Simulation summary

Within LAK on r2SCAN geometries, a Ga atom (bonded to 5 O at 1.88 to 2.08 Å) in a-InGaZnO<sub>4</sub> obtained at a quenching rate of 3 K ps⁻¹ (no defects, quench #1) (remark: such values missed their lab check; a learned potential made the glass) is found to have a quadrupole interaction constant C_Q of the ⁷¹Ga nucleus of -8.9 MHz.